First-principles data

Formula, System, Method, Remark, Result
amorphous Ga-Zn-O with Ga:Zn = 1:1, "O atom (bonded to 2 Ga and 2 Zn; 3.71 Å from the defect) at an O vacancy holding two H (charge +2; as one H on metal and a hydroxyl; the missing O was bonded to 2 Ga and 1 Zn; nearest metals Zn at 1.7 Å, Ga at 1.8 Å, Ga at 3.0 Å, Ga at 3.1 Å and Ga at 3.6 Å)", HSE06 on r2SCAN geometries, such values missed their lab check; a learned potential made the glass; includes a lasting rearrangement of the glass, ¹⁷O QCC (C_Q) 2.93 MHz
amorphous In-Zn-O with In:Zn = 1:2, "O atom (bonded to 1 In and 3 Zn at 1.95 to 2.28 Å), defect-free, quenched sample 3", LAK on r2SCAN geometries, such values missed their lab check; a learned potential made the glass, ¹⁷O QCC (C_Q) 3.37 MHz
amorphous Ga-Zn-O with Ga:Zn = 5:1, "O atom (of a hydroxyl; neighbours Ga at 1.83 Å (which has 4 O), Ga at 1.92 Å (3 O); H at 1.054 Å; 1.05 Å from the defect) at interstitial H (charge -1; as a hydroxyl; nearest metals Ga at 2.3 Å, Ga at 2.4 Å, Ga at 2.6 Å, Ga at 2.7 Å and Zn at 3.1 Å)", r2SCAN meta-GGA, such values missed their lab check; a learned potential made the glass; metals trap two of the electrons, ¹⁷O QCC (C_Q) 5.96 MHz; electric field gradient asymmetry parameter 0.46
amorphous Ga-Zn-O with Ga:Zn = 1:5, "O atom (bonded to 4 Zn; 3.51 Å from the defect) at interstitial H (charge -1; as a hydroxyl; nearest metals Zn at 2.4 Å, Ga at 2.4 Å, Zn at 2.5 Å, Zn at 2.7 Å and Zn at 2.7 Å)", LAK on r2SCAN geometries, "such values missed their lab check; a learned potential made the glass; metals trap two of the electrons, and in HSE06 such forms are almost never as stable as charge +1; includes a lasting rearrangement of the glass", ¹⁷O QCC (C_Q) -1.80 MHz
amorphous Ga-Zn-O with Ga:Zn = 1:2, "O atom (bonded to 1 Ga and 2 Zn; 2.85 Å from the defect) at interstitial H (charge -1; as a hydroxyl; nearest metals Ga at 2.3 Å, Zn at 2.4 Å, Ga at 2.6 Å, Ga at 2.7 Å and Zn at 2.8 Å)", LAK on r2SCAN geometries, "such values missed their lab check; a learned potential made the glass; it may ionize in a larger cell; metals trap two of the electrons, and in HSE06 such forms are almost never as stable as charge +1", ¹⁷O QCC (C_Q) 4.12 MHz
amorphous Ga-Zn-O with Ga:Zn = 2:1, "O atom (bonded to 2 Ga and 1 Zn; 3.07 Å from the defect) at interstitial H (charge +1; as a hydroxyl; nearest metals Ga at 2.4 Å, Ga at 2.6 Å, Zn at 2.6 Å, Ga at 2.6 Å and Zn at 3.2 Å)", LAK on r2SCAN geometries, such values missed their lab check; a learned potential made the glass, ¹⁷O QCC (C_Q) 5.14 MHz
amorphous In-Ga-O with In:Ga = 3:1, "O atom (bonded to 3 In and 1 Ga at 2.10 to 2.28 Å), defect-free, quenched sample 5", r2SCAN with semicore states, "such values missed their lab check; a learned potential made the glass; the sign means little, as η is near 1", ¹⁷O QCC (C_Q) -3.22 MHz
a-In–Ga–Zn–O with cation ratio In:Ga:Zn = 3:1:1, "O atom (bonded to 1 In, 1 Ga and 2 Zn; 3.28 Å from the defect) at an O vacancy (charge 0; the missing O was bonded to 2 In and 2 Zn; nearest metals In at 1.6 Å, In at 1.8 Å, Zn at 2.3 Å, Zn at 2.5 Å and Zn at 3.2 Å)", LAK on r2SCAN geometries, such values missed their lab check; a learned potential made the glass; includes a lasting rearrangement of the glass, ¹⁷O QCC (C_Q) -2.02 MHz
amorphous In-Zn-O with In:Zn = 1:3, "O atom (bonded to 1 In and 3 Zn; to 1 In and 4 Zn without the defect; 3.06 Å from the defect) at an O vacancy holding two H (charge +2; as one H on metal and a hydroxyl; the missing O was bonded to 1 In and 3 Zn; nearest metals In at 1.9 Å, Zn at 2.2 Å, Zn at 2.2 Å, Zn at 2.3 Å and In at 3.3 Å)", LAK on r2SCAN geometries, such values missed their lab check; a learned potential made the glass, ¹⁷O QCC (C_Q) 2.80 MHz
a-In–Ga–Zn–O with cation ratio In:Ga:Zn = 2:3:1, "O atom (neighbours Ga at 1.80 Å (which has 4 O), Ga at 1.92 Å (4 O), In at 2.21 Å (6 O); 3.4 Å from the defect) at an O vacancy holding one H (charge +1; as H on metal; the missing O was bonded to 1 In and 2 Ga; nearest metals Ga at 1.6 Å, In at 2.5 Å, Ga at 2.8 Å, Ga at 2.8 Å and In at 3.2 Å)", LAK on r2SCAN geometries, "such values missed their lab check; a learned potential made the glass; includes a lasting rearrangement of the glass; the sign means little, as η is near 1", ¹⁷O QCC (C_Q) 5.56 MHz; electric field gradient asymmetry parameter 0.99
a-In–Ga–Zn–O with cation ratio In:Ga:Zn = 2:1:2, "O atom (bonded to 1 In and 2 Zn at 1.91 to 1.99 Å), defect-free, quenched sample 6", LAK on r2SCAN geometries, such values missed their lab check; a learned potential made the glass, ¹⁷O QCC (C_Q) 4.76 MHz
a-In–Ga–Zn–O with cation ratio In:Ga:Zn = 10:1:1, "O atom (bonded to 4 In; 3.03 Å from the defect) at interstitial H (charge +1; as a hydroxyl; nearest metals In at 2.6 Å, In at 2.6 Å, Zn at 2.7 Å, In at 2.8 Å and In at 3.3 Å)", r2SCAN meta-GGA, such values missed their lab check; a learned potential made the glass, ¹⁷O QCC (C_Q) 1.98 MHz; electric field gradient asymmetry parameter 0.45